extra Mg atom in amorphous hydrogenated SiC (SiC:H) containing 42% H, charge q = +1, E_F − E_VBM = E_g/2, mean of the per-cell minimum-energy sites
functional: r²SCAN+rVV10 on r²SCAN geometries
remark: not checked against measurements; the glass is a bond-switching model; charge or spin leaves the guest in some cells
E_sol vs. bulk Mg: 1.90 eV
E_sol vs. isolated Mg atom: 0.08 eV

amorphous SiCN:H dielectric whose H atomic fraction is 21% (represented by Si46N32C26H28), one Cl2 molecule, deepest energy well in a single cell, centered 1.98 Å from the closest atom of the undisturbed matrix, with a closest contact of 2.28 Å between Cl and H
functional: PBE0-D3(BJ) on r²SCAN+rVV10 geometries
remark: not checked against measurements; the glass is a bond-switching model; for the intact gas, which may also react with the glass
energy of solution from the gas phase (negative if energetically favourable): -0.43 eV

extra Li atom in PSG with P:Si = 1:8, charge q = +1, E_F − E_VBM = E_g/2, mean of the per-cell minimum-energy sites
functional: HSE06 on r²SCAN geometries
remark: not checked against measurements; the glass is a bond-switching model
E_sol vs. isolated Li atom: -3.81 eV

single In interstitial in amorphous SiO2 containing one OH group for every six Si atoms, q = 0, average of the lowest-energy sites of the cells
functional: r²SCAN+rVV10 on r²SCAN geometries
remark: not checked against measurements; the glass is a bond-switching model
E_sol vs. bulk In: 1.79 eV
E_sol vs. isolated In atom: -0.85 eV

vitreous HfO2, one Ne atom, deepest energy well in a single cell, centered 2.54 Å from the closest atom of the undisturbed matrix, with a closest contact of 2.60 Å between Ne and O
functional: rev-vdW-DF2 on r²SCAN+rVV10 geometries
remark: not checked against measurements; a learned potential made the glass
energy of solution from the gas phase (negative if energetically favourable): 0.22 eV

an extra Si atom in amorphous Ta75Si25, relaxed from the largest voids, mean over sites
functional: RPBE on r²SCAN geometries
remark: not checked against measurements; a learned potential made the glass
E_sol vs. bulk Si: 0.04 eV

ruthenium aluminide (RuAl) (Pm-3m), F bound to the Ru vacancy, F coordination: 2 Al + 2 Ru, vacancy E_f included, F ref.: HF with H2 evolved, Ru ref.: pure element
functional: r²SCAN+rVV10 on rescaled r²SCAN geometries
remark: not checked against measurements
solution energy without ZPE correction: 2.49 eV
E_sol incl. r2SCAN ZPE: 2.42 eV

Ti5Si3 (P63/mcm), Sn on Si's site
functional: RPBE on r²SCAN geometries
remark: not checked against measurements
heat of solution of tin (references: bulk Sn and bulk Si): 1.50 eV

NiSi (Pnma), Ag on Ni's site, rich limits set by the pure elements or spontaneous vacancies, ignoring other compounds
functional: RPBE on r²SCAN geometries
remark: not checked against measurements
dissolution energy of Ag from bulk Ag (Ni-rich): 2.43 eV
dissolution energy of Ag from bulk Ag (Si-rich): 1.50 eV

titanium nitride (TiN) (Fm-3m), Zn incorporated on the N sublattice, chemical-potential range limited by precipitation of the pure elements or by vacancies forming spontaneously, without other compounds as competing phases
functional: r2SCAN
remark: not checked against measurements
dissolution energy of Zn from bulk Zn (Ti-rich): 4.41 eV
dissolution energy of Zn from bulk Zn (N-rich): 6.63 eV

copper interstitial in amorphous GeSe2, charge q = +1, E_F − E_VBM = E_g/2, mean of the per-cell minimum-energy sites
functional: r2SCAN
remark: not checked against measurements; a learned potential made the glass; the guest binds to a flaw of the glass in some cells; the glass settled further in some cells
E_sol vs. bulk Cu: 0.10 eV
E_sol vs. isolated Cu atom: -3.79 eV

vitreous Y2O3, one H2O molecule, deepest energy well in a single cell, centered 2.45 Å from the closest atom of the undisturbed matrix, with a closest contact of 1.54 Å between H and O
functional: r²SCAN on r²SCAN+rVV10 geometries
remark: not checked against measurements; a learned potential made the glass; for the intact gas, which may also react with the glass
energy of solution from the gas phase (negative if energetically favourable): -0.99 eV